[HSE06] interstitial H near the interface of SiO2 on relaxed Si0.25Ge0.75(001), 8.6 Å into the Si0.25Ge0.75 from interface 1, bonded to 1 Ge + 1 Si at charge +1, bonded to 1 Si at charge -1 (remark: one site in one model; a metastable level; this method missed its lab check): transition level above valence band of Si0.25Ge0.75 (+1/0) = 0.59 eV, transition level below conduction band of Si0.25Ge0.75 (+1/0) = 0.24 eV, transition level above valence band of amorphous SiO2 (+1/0) = 4.96 eV, transition level below conduction band of amorphous SiO2 (+1/0) = 2.51 eV, transition level above valence band of Si0.25Ge0.75 (0/-1) = 0.10 eV, transition level below conduction band of Si0.25Ge0.75 (0/-1) = 0.73 eV